binary-encounter-Bethe (BEB) theory on G0W0 levels//ωB97X-D3(BJ) run on gaseous AlH(CF3), name: hydrido(trifluoromethyl)aluminium (remark: not checked against measurements) finished: Maxwellian electron-impact ionization rate coefficient at T_e = 2 eV = 2.2e-16 m³/s, Maxwellian electron-impact ionization rate coefficient at T_e = 3 eV = 1.5e-15 m³/s, Maxwellian electron-impact ionization rate coefficient at T_e = 5 eV = 9.6e-15 m³/s, Maxwellian electron-impact ionization rate coefficient at T_e = 10 eV = 5.1e-14 m³/s
binary-encounter-Bethe (BEB) theory on G0W0 levels//ωB97X-D3(BJ) run on gaseous GeMeBr3, name: tribromo(methyl)germane (remark: not checked against measurements) finished: Maxwellian electron-impact ionization rate coefficient at T_e = 2 eV = 5.3e-16 m³/s, Maxwellian electron-impact ionization rate coefficient at T_e = 3 eV = 4.6e-15 m³/s, Maxwellian electron-impact ionization rate coefficient at T_e = 5 eV = 3e-14 m³/s, Maxwellian electron-impact ionization rate coefficient at T_e = 10 eV = 1.5e-13 m³/s
binary-encounter-Bethe (BEB) theory on G0W0 levels//ωB97X-D3(BJ) run on gaseous SbH2(NEtMe), name: (ethylmethylamido)dihydridoantimony (remark: not checked against measurements) finished: Maxwellian electron-impact ionization rate coefficient at T_e = 2 eV = 6.5e-16 m³/s, Maxwellian electron-impact ionization rate coefficient at T_e = 3 eV = 4.6e-15 m³/s, Maxwellian electron-impact ionization rate coefficient at T_e = 5 eV = 2.7e-14 m³/s, Maxwellian electron-impact ionization rate coefficient at T_e = 10 eV = 1.3e-13 m³/s
binary-encounter-Bethe (BEB) theory on G0W0 levels//ωB97X-D3(BJ) run on gaseous SeF5, name: selenium pentafluoride (remark: not checked against measurements) finished: Maxwellian electron-impact ionization rate coefficient at T_e = 2 eV = 2e-17 m³/s, Maxwellian electron-impact ionization rate coefficient at T_e = 3 eV = 3.3e-16 m³/s, Maxwellian electron-impact ionization rate coefficient at T_e = 5 eV = 4.1e-15 m³/s, Maxwellian electron-impact ionization rate coefficient at T_e = 10 eV = 3.4e-14 m³/s
binary-encounter-Bethe (BEB) theory on G0W0 levels//ωB97X-D3(BJ) run on gaseous La(OMe)3, name: trimethoxolanthanum (remark: not checked against measurements) finished: Maxwellian electron-impact ionization rate coefficient at T_e = 2 eV = 7.1e-16 m³/s, Maxwellian electron-impact ionization rate coefficient at T_e = 3 eV = 5.2e-15 m³/s, Maxwellian electron-impact ionization rate coefficient at T_e = 5 eV = 3.1e-14 m³/s, Maxwellian electron-impact ionization rate coefficient at T_e = 10 eV = 1.5e-13 m³/s
binary-encounter-Bethe (BEB) theory on G0W0 levels//ωB97X-D3(BJ) run on gaseous ZrCl4(NMe3), name: tetrachloro(trimethylamine)zirconium (remark: not checked against measurements) finished: Maxwellian electron-impact ionization rate coefficient at T_e = 2 eV = 5.2e-16 m³/s, Maxwellian electron-impact ionization rate coefficient at T_e = 3 eV = 5.1e-15 m³/s, Maxwellian electron-impact ionization rate coefficient at T_e = 5 eV = 3.7e-14 m³/s, Maxwellian electron-impact ionization rate coefficient at T_e = 10 eV = 2e-13 m³/s
binary-encounter-Bethe (BEB) theory on Hartree-Fock orbitals with an ωB97M-V threshold run on gaseous YO(OH), name: hydroxooxoyttrium (remark: not checked against measurements) finished: Maxwellian electron-impact ionization rate coefficient at T_e = 2 eV = 4.2e-16 m³/s, Maxwellian electron-impact ionization rate coefficient at T_e = 3 eV = 2.8e-15 m³/s, Maxwellian electron-impact ionization rate coefficient at T_e = 5 eV = 1.5e-14 m³/s
binary-encounter-Bethe (BEB) theory on G0W0 levels//ωB97X-D3(BJ) run on gaseous WCl6, name: tungsten hexachloride (remark: not checked against measurements) finished: Maxwellian electron-impact ionization rate coefficient at T_e = 2 eV = 4.7e-16 m³/s, Maxwellian electron-impact ionization rate coefficient at T_e = 3 eV = 4.6e-15 m³/s, Maxwellian electron-impact ionization rate coefficient at T_e = 5 eV = 3.3e-14 m³/s, Maxwellian electron-impact ionization rate coefficient at T_e = 10 eV = 1.8e-13 m³/s
binary-encounter-Bethe (BEB) theory on G0W0 levels//ωB97X-D3(BJ) run on gaseous CHF2CHF2, name: 1,1,2,2-tetrafluoroethane (remark: not checked against measurements) finished: Maxwellian electron-impact ionization rate coefficient at T_e = 2 eV = 2.1e-17 m³/s, Maxwellian electron-impact ionization rate coefficient at T_e = 3 eV = 3.5e-16 m³/s, Maxwellian electron-impact ionization rate coefficient at T_e = 5 eV = 4.1e-15 m³/s, Maxwellian electron-impact ionization rate coefficient at T_e = 10 eV = 3.4e-14 m³/s
binary-encounter-Bethe (BEB) theory on G0W0 levels//ωB97X-D3(BJ) run on gaseous ZnMe(CF3), name: methyl(trifluoromethyl)zinc (remark: not checked against measurements) finished: Maxwellian electron-impact ionization rate coefficient at T_e = 2 eV = 1e-16 m³/s, Maxwellian electron-impact ionization rate coefficient at T_e = 3 eV = 1.1e-15 m³/s, Maxwellian electron-impact ionization rate coefficient at T_e = 5 eV = 8.8e-15 m³/s, Maxwellian electron-impact ionization rate coefficient at T_e = 10 eV = 5.7e-14 m³/s
binary-encounter-Bethe (BEB) theory on G0W0 levels//ωB97X-D3(BJ) run on gaseous TeH, name: tellurium monohydride (remark: not checked against measurements) finished: Maxwellian electron-impact ionization rate coefficient at T_e = 2 eV = 5.4e-16 m³/s, Maxwellian electron-impact ionization rate coefficient at T_e = 3 eV = 3.3e-15 m³/s, Maxwellian electron-impact ionization rate coefficient at T_e = 5 eV = 1.6e-14 m³/s, Maxwellian electron-impact ionization rate coefficient at T_e = 10 eV = 6.2e-14 m³/s
binary-encounter-Bethe (BEB) theory on Hartree-Fock orbitals with an ωB97M-V threshold run on gaseous FeBr(CO)4, name: bromotetracarbonyliron (remark: not checked against measurements) finished: Maxwellian electron-impact ionization rate coefficient at T_e = 2 eV = 4.6e-16 m³/s, Maxwellian electron-impact ionization rate coefficient at T_e = 3 eV = 3.2e-15 m³/s
binary-encounter-Bethe (BEB) theory on Hartree-Fock orbitals with an ωB97M-V threshold run on gaseous Ge(NH2)(dmamp), name: amido(1-dimethylamino-2-methyl-2-propoxo)germanium (remark: not checked against measurements) finished: Maxwellian electron-impact ionization rate coefficient at T_e = 2 eV = 8.9e-16 m³/s, Maxwellian electron-impact ionization rate coefficient at T_e = 3 eV = 5.6e-15 m³/s, Maxwellian electron-impact ionization rate coefficient at T_e = 5 eV = 3.3e-14 m³/s, Maxwellian electron-impact ionization rate coefficient at T_e = 10 eV = 1.7e-13 m³/s
binary-encounter-Bethe (BEB) theory on G0W0 levels//ωB97X-D3(BJ) run on gaseous Cu(O2CH)2, name: bis(formato)copper (remark: not checked against measurements) finished: Maxwellian electron-impact ionization rate coefficient at T_e = 2 eV = 1.2e-16 m³/s, Maxwellian electron-impact ionization rate coefficient at T_e = 3 eV = 1.3e-15 m³/s, Maxwellian electron-impact ionization rate coefficient at T_e = 5 eV = 1.1e-14 m³/s, Maxwellian electron-impact ionization rate coefficient at T_e = 10 eV = 6.7e-14 m³/s
binary-encounter-Bethe (BEB) theory on G0W0 levels//ωB97X-D3(BJ) run on gaseous GeMeF3, name: trifluoro(methyl)germane (remark: not checked against measurements) finished: Maxwellian electron-impact ionization rate coefficient at T_e = 2 eV = 2.9e-17 m³/s, Maxwellian electron-impact ionization rate coefficient at T_e = 3 eV = 4.8e-16 m³/s, Maxwellian electron-impact ionization rate coefficient at T_e = 5 eV = 5.3e-15 m³/s, Maxwellian electron-impact ionization rate coefficient at T_e = 10 eV = 4.1e-14 m³/s
binary-encounter-Bethe (BEB) theory on Hartree-Fock orbitals with an ωB97M-V threshold run on gaseous PMe2(SiMe3), name: dimethyl(trimethylsilyl)phosphine (remark: not checked against measurements) finished: Maxwellian electron-impact ionization rate coefficient at T_e = 2 eV = 8.3e-16 m³/s, Maxwellian electron-impact ionization rate coefficient at T_e = 3 eV = 5.4e-15 m³/s, Maxwellian electron-impact ionization rate coefficient at T_e = 5 eV = 3.2e-14 m³/s, Maxwellian electron-impact ionization rate coefficient at T_e = 10 eV = 1.6e-13 m³/s
binary-encounter-Bethe (BEB) theory on G0W0 levels//ωB97X-D3(BJ) run on gaseous AsOI, name: iodooxoarsenic (remark: not checked against measurements) finished: Maxwellian electron-impact ionization rate coefficient at T_e = 2 eV = 4.1e-16 m³/s, Maxwellian electron-impact ionization rate coefficient at T_e = 3 eV = 3.1e-15 m³/s, Maxwellian electron-impact ionization rate coefficient at T_e = 5 eV = 1.8e-14 m³/s, Maxwellian electron-impact ionization rate coefficient at T_e = 10 eV = 8.5e-14 m³/s
binary-encounter-Bethe (BEB) theory on G0W0 levels//ωB97X-D3(BJ) run on gaseous Zn(MeCp)2, name: bis(methylcyclopentadienyl)zinc (remark: not checked against measurements) finished: Maxwellian electron-impact ionization rate coefficient at T_e = 2 eV = 1.6e-15 m³/s, Maxwellian electron-impact ionization rate coefficient at T_e = 3 eV = 9.8e-15 m³/s, Maxwellian electron-impact ionization rate coefficient at T_e = 5 eV = 5.2e-14 m³/s, Maxwellian electron-impact ionization rate coefficient at T_e = 10 eV = 2.4e-13 m³/s
binary-encounter-Bethe (BEB) theory on G0W0 levels//ωB97X-D3(BJ) run on gaseous Co(O)H, name: hydridooxocobalt (remark: not checked against measurements) finished: Maxwellian electron-impact ionization rate coefficient at T_e = 2 eV = 1.1e-16 m³/s, Maxwellian electron-impact ionization rate coefficient at T_e = 3 eV = 9.8e-16 m³/s, Maxwellian electron-impact ionization rate coefficient at T_e = 5 eV = 6.8e-15 m³/s, Maxwellian electron-impact ionization rate coefficient at T_e = 10 eV = 3.6e-14 m³/s
binary-encounter-Bethe (BEB) theory on G0W0 levels//ωB97X-D3(BJ) run on gaseous Ga(OAc), name: (acetato)gallium (remark: not checked against measurements) finished: Maxwellian electron-impact ionization rate coefficient at T_e = 2 eV = 2.8e-16 m³/s, Maxwellian electron-impact ionization rate coefficient at T_e = 3 eV = 2.1e-15 m³/s, Maxwellian electron-impact ionization rate coefficient at T_e = 5 eV = 1.4e-14 m³/s, Maxwellian electron-impact ionization rate coefficient at T_e = 10 eV = 7.2e-14 m³/s
binary-encounter-Bethe (BEB) theory on G0W0 levels//ωB97X-D3(BJ) run on gaseous RhH2Cl, name: chlorodihydridorhodium (remark: not checked against measurements; a species has a lower, rearranged form) finished: Maxwellian electron-impact ionization rate coefficient at T_e = 2 eV = 3.8e-16 m³/s, Maxwellian electron-impact ionization rate coefficient at T_e = 3 eV = 2.9e-15 m³/s, Maxwellian electron-impact ionization rate coefficient at T_e = 5 eV = 1.8e-14 m³/s, Maxwellian electron-impact ionization rate coefficient at T_e = 10 eV = 8.4e-14 m³/s
binary-encounter-Bethe (BEB) theory on G0W0 levels//ωB97X-D3(BJ) run on gaseous Y(NMe2)2(OH), name: bis(dimethylamido)(hydroxo)yttrium (remark: not checked against measurements) finished: Maxwellian electron-impact ionization rate coefficient at T_e = 2 eV = 1.2e-15 m³/s, Maxwellian electron-impact ionization rate coefficient at T_e = 3 eV = 7.5e-15 m³/s, Maxwellian electron-impact ionization rate coefficient at T_e = 5 eV = 4e-14 m³/s, Maxwellian electron-impact ionization rate coefficient at T_e = 10 eV = 1.9e-13 m³/s
binary-encounter-Bethe (BEB) theory on Hartree-Fock orbitals with an ωB97M-V threshold run on gaseous TiH(iPr)3, name: hydridotriisopropyltitanium (remark: not checked against measurements) finished: Maxwellian electron-impact ionization rate coefficient at T_e = 2 eV = 7.5e-16 m³/s, Maxwellian electron-impact ionization rate coefficient at T_e = 3 eV = 5.7e-15 m³/s, Maxwellian electron-impact ionization rate coefficient at T_e = 5 eV = 3.6e-14 m³/s, Maxwellian electron-impact ionization rate coefficient at T_e = 10 eV = 1.9e-13 m³/s
binary-encounter-Bethe (BEB) theory on G0W0 levels//ωB97X-D3(BJ) run on gaseous WO(OMe)2, name: dimethoxooxotungsten (remark: not checked against measurements) finished: Maxwellian electron-impact ionization rate coefficient at T_e = 2 eV = 9.3e-16 m³/s, Maxwellian electron-impact ionization rate coefficient at T_e = 3 eV = 5.1e-15 m³/s, Maxwellian electron-impact ionization rate coefficient at T_e = 5 eV = 2.6e-14 m³/s, Maxwellian electron-impact ionization rate coefficient at T_e = 10 eV = 1.2e-13 m³/s
binary-encounter-Bethe (BEB) theory on G0W0 levels//ωB97X-D3(BJ) run on gaseous [InI3]2, name: indium triiodide dimer (remark: not checked against measurements) finished: Maxwellian electron-impact ionization rate coefficient at T_e = 2 eV = 2.1e-15 m³/s, Maxwellian electron-impact ionization rate coefficient at T_e = 3 eV = 1.5e-14 m³/s, Maxwellian electron-impact ionization rate coefficient at T_e = 5 eV = 8.4e-14 m³/s, Maxwellian electron-impact ionization rate coefficient at T_e = 10 eV = 3.6e-13 m³/s
binary-encounter-Bethe (BEB) theory on G0W0 levels//ωB97X-D3(BJ) run on gaseous AlMe(SiMe3), name: methyl(trimethylsilyl)aluminium (remark: not checked against measurements) finished: Maxwellian electron-impact ionization rate coefficient at T_e = 2 eV = 1.4e-15 m³/s, Maxwellian electron-impact ionization rate coefficient at T_e = 3 eV = 7.7e-15 m³/s, Maxwellian electron-impact ionization rate coefficient at T_e = 5 eV = 3.9e-14 m³/s, Maxwellian electron-impact ionization rate coefficient at T_e = 10 eV = 1.7e-13 m³/s
binary-encounter-Bethe (BEB) theory on G0W0 levels//ωB97X-D3(BJ) run on gaseous HfF4(CO), name: carbonyltetrafluorohafnium (remark: not checked against measurements) finished: Maxwellian electron-impact ionization rate coefficient at T_e = 2 eV = 2.9e-17 m³/s, Maxwellian electron-impact ionization rate coefficient at T_e = 3 eV = 5.1e-16 m³/s, Maxwellian electron-impact ionization rate coefficient at T_e = 5 eV = 5.9e-15 m³/s, Maxwellian electron-impact ionization rate coefficient at T_e = 10 eV = 4.7e-14 m³/s
binary-encounter-Bethe (BEB) theory on G0W0 levels//ωB97X-D3(BJ) run on gaseous ZrCl3(NC4H8), name: trichloro(pyrrolidino)zirconium (remark: not checked against measurements) finished: Maxwellian electron-impact ionization rate coefficient at T_e = 2 eV = 5.4e-16 m³/s, Maxwellian electron-impact ionization rate coefficient at T_e = 3 eV = 5e-15 m³/s, Maxwellian electron-impact ionization rate coefficient at T_e = 5 eV = 3.6e-14 m³/s, Maxwellian electron-impact ionization rate coefficient at T_e = 10 eV = 1.9e-13 m³/s
binary-encounter-Bethe (BEB) theory on G0W0 levels//ωB97X-D3(BJ) run on gaseous Ir(hfac)(CO)2, name: dicarbonyl(hexafluoroacetylacetonato)iridium (remark: not checked against measurements) finished: Maxwellian electron-impact ionization rate coefficient at T_e = 2 eV = 5.5e-16 m³/s, Maxwellian electron-impact ionization rate coefficient at T_e = 3 eV = 4.2e-15 m³/s, Maxwellian electron-impact ionization rate coefficient at T_e = 5 eV = 2.8e-14 m³/s, Maxwellian electron-impact ionization rate coefficient at T_e = 10 eV = 1.6e-13 m³/s
binary-encounter-Bethe (BEB) theory on G0W0 levels//ωB97X-D3(BJ) run on gaseous ZrCl3(NSi2H6), name: trichloro(disilylamido)zirconium (remark: not checked against measurements) finished: Maxwellian electron-impact ionization rate coefficient at T_e = 2 eV = 4.4e-16 m³/s, Maxwellian electron-impact ionization rate coefficient at T_e = 3 eV = 4.4e-15 m³/s, Maxwellian electron-impact ionization rate coefficient at T_e = 5 eV = 3.3e-14 m³/s, Maxwellian electron-impact ionization rate coefficient at T_e = 10 eV = 1.8e-13 m³/s
binary-encounter-Bethe (BEB) theory on G0W0 levels//ωB97X-D3(BJ) run on gaseous MgCpH, name: (cyclopentadienyl)hydridomagnesium (remark: not checked against measurements) finished: Maxwellian electron-impact ionization rate coefficient at T_e = 2 eV = 6.8e-16 m³/s, Maxwellian electron-impact ionization rate coefficient at T_e = 3 eV = 4.7e-15 m³/s, Maxwellian electron-impact ionization rate coefficient at T_e = 5 eV = 2.6e-14 m³/s, Maxwellian electron-impact ionization rate coefficient at T_e = 10 eV = 1.2e-13 m³/s
binary-encounter-Bethe (BEB) theory on G0W0 levels//ωB97X-D3(BJ) run on gaseous YI, name: yttrium monoiodide (remark: not checked against measurements) finished: Maxwellian electron-impact ionization rate coefficient at T_e = 2 eV = 3e-15 m³/s, Maxwellian electron-impact ionization rate coefficient at T_e = 3 eV = 1.3e-14 m³/s, Maxwellian electron-impact ionization rate coefficient at T_e = 5 eV = 4.7e-14 m³/s, Maxwellian electron-impact ionization rate coefficient at T_e = 10 eV = 1.5e-13 m³/s